First-principles data

[r2SCAN] Mg₃IrO₆ in No. 148 (remark: without scattering by spins): κ_lat along the a axis at 300 K from the phonon Boltzmann equation in r2SCAN = 5.59 W/mK, κph(300 K) parallel to b from the Peierls–Boltzmann equation at the r²SCAN level = 5.59 W/mK, c-axis κ_lat at 300 K from first-principles Boltzmann transport (r²SCAN) = 5.12 W/mK, lattice contribution to the thermal conductivity at 300 K (directional average, single isotope per element, r2SCAN + BTE) = 5.45 W/mK, largest eigenvalue of κ_lat (r2SCAN, phonon BTE, T = 300 K) = 5.59 W/mK
[r2SCAN] SnGe2Si in I-42d: κ_lat along the a axis at 300 K from the phonon Boltzmann equation in r2SCAN = 30.38 W/mK, κph(300 K) parallel to b from the Peierls–Boltzmann equation at the r²SCAN level = 30.38 W/mK, c-axis κ_lat at 300 K from first-principles Boltzmann transport (r²SCAN) = 25.97 W/mK, MFP below which phonons contribute 50% of κ_lat at 300 K (r²SCAN, BTE) = 404.7 nm, lattice contribution to the thermal conductivity at 300 K (directional average, single isotope per element, r2SCAN + BTE) = 33.14 W/mK, Γ_4ph/Γ_total of heat-carrying phonons at 300 K (r2SCAN, BTE) = 9.1 %
[r2SCAN+rVV10] Cd₂ZnAsI₃ in No. 6: κ_lat along the a axis at 300 K from the phonon Boltzmann equation in r2SCAN = 0.68 W/mK, κph(300 K) parallel to b from the Peierls–Boltzmann equation at the r²SCAN level = 0.79 W/mK, c-axis κ_lat at 300 K from first-principles Boltzmann transport (r²SCAN) = 0.39 W/mK, MFP below which phonons contribute 50% of κ_lat at 300 K (r²SCAN, BTE) = 13.4 nm, lattice contribution to the thermal conductivity at 300 K (directional average, single isotope per element, r2SCAN + BTE) = 0.62 W/mK, Γ_4ph/Γ_total of heat-carrying phonons at 300 K (r2SCAN, BTE) = 30.1 %
[r2SCAN] CsScBr4 in P-1: κ_lat along the a axis at 300 K from the phonon Boltzmann equation in r2SCAN = 0.35 W/mK, κph(300 K) parallel to b from the Peierls–Boltzmann equation at the r²SCAN level = 0.46 W/mK, c-axis κ_lat at 300 K from first-principles Boltzmann transport (r²SCAN) = 0.20 W/mK, MFP below which phonons contribute 50% of κ_lat at 300 K (r²SCAN, BTE) = 3.0 nm, lattice contribution to the thermal conductivity at 300 K (directional average, single isotope per element, r2SCAN + BTE) = 0.32 W/mK, Γ_4ph/Γ_total of heat-carrying phonons at 300 K (r2SCAN, BTE) = 21.5 %